With DFT-HSE06, we obtain for Zr6In3C2As in Cm a formation enthalpy of -0.76 eV atom⁻¹.

Calculations on Sr4ZnAu in P4/mmm with DFT-PBEsol yield a formation enthalpy of -0.22 eV atom⁻¹.

With MACE-MPA-0 (machine-learned potential), we obtain for Sr2YBiO6 in C2/m a formation enthalpy of -2.57 eV atom⁻¹.

Calculations on GaAl5PAs5 in P3m1 with DFT (LDA) yield a formation enthalpy of -0.48 eV atom⁻¹.

With DFT-r2SCAN, we obtain for FeNbF6 in Fm-3m a formation enthalpy of -2.90 eV atom⁻¹.

Calculations on Na4Br2IClF4 in Amm2 with DFT-PBEsol yield a formation enthalpy of -1.80 eV atom⁻¹.

Calculations on Y2CoNiB2N2 in P-4m2 with DFT-PBEsol yield a formation enthalpy of -1.21 eV atom⁻¹.

Calculations on CsAgTe in P-6m2 with vdW-DF3-opt2 yield a formation enthalpy of -0.67 eV atom⁻¹.

With DFT-PBEsol, we obtain for Mg3Cd2O5 in R-3m a formation enthalpy of -2.08 eV atom⁻¹.

With DFT-r2SCAN, we obtain for Au2Na5Ag in P-4m2 a formation enthalpy of -0.17 eV atom⁻¹.

Calculations on ScPd4InGa2 in P4/mmm with DFT (LDA) (remark: doubtful: it includes the strain energy of another functional's geometry) yield a formation enthalpy of -0.70 eV atom⁻¹.

Calculations on Ca3Zn3Bi2SbH3 in R3 with DFT-PBEsol yield a formation enthalpy of -0.48 eV atom⁻¹.

With DFT-HSE06, we obtain for RuZnGa2 in P4/mmm (remark: doubtful: it includes the strain energy of another functional's geometry) a formation enthalpy of -0.13 eV atom⁻¹.

Calculations on CaLa3Pd2Zn4 in C2 with DFT-PBEsol yield a formation enthalpy of -0.48 eV atom⁻¹.

With DFT-HSE06, we obtain for Ga7NSb6 in I-4m2 (remark: doubtful: it includes the strain energy of another functional's geometry) a formation enthalpy of -0.06 eV atom⁻¹.

With DFT-PBEsol, we obtain for CdTl4P4S in R3m a formation enthalpy of 0.06 eV atom⁻¹.

With revTPSS, we obtain for In3Sn2GeSb3 in R3 (remark: doubtful: it includes the strain energy of another functional's geometry) a formation enthalpy of 0.01 eV atom⁻¹.

Calculations on Ti5SnIn2O2 in I4/mmm with MACE-MPA-0 (machine-learned potential) yield a formation enthalpy of -1.03 eV atom⁻¹.

Calculations on MgZn2S3 in R3m with DFT-r2SCAN yield a formation enthalpy of -1.19 eV atom⁻¹.

With LDA+SOC, we obtain for Rh2CuGa in Fm-3m a formation enthalpy of -0.37 eV atom⁻¹.

Calculations on HfPt6Ga in P4/mmm with rev-vdW-DF2 yield a formation enthalpy of -0.80 eV atom⁻¹.

Calculations on MgRu2Ge2 in I4/mmm with LAK yield a formation enthalpy of -0.23 eV atom⁻¹.

With WC, we obtain for SrCa3Ag6In2 in R3m (remark: doubtful: it includes the strain energy of another functional's geometry) a formation enthalpy of -0.34 eV atom⁻¹.

Calculations on AgAlSeS in I2_12_12_1 with DFT-HSE06 yield a formation enthalpy of -0.83 eV atom⁻¹.